Calculated properties

strontium orthogermanate (111) (Fddd), outermost layer Sr, subsurface O, from the bulk band edges | DFT-HSE06 | CBM depth below vacuum -0.7 eV
Cu2SrGeS4 (0001) (P3_221), outermost layer a half layer of Sr, subsurface S, from the bulk band edges | DFT-r2SCAN | CBM depth below vacuum 2.2 eV
AlGa7As8 (100) (F-43m), outermost layer a half layer of Ga, subsurface 4 As, from the bulk band edges | DFT-HSE06 | CBM depth below vacuum 3.6 eV
Mn2GeS4 (010) (Pnma), outermost layer a half layer of Mn, subsurface S, from the bulk band edges | DFT-r2SCAN | CBM depth below vacuum 3.9 eV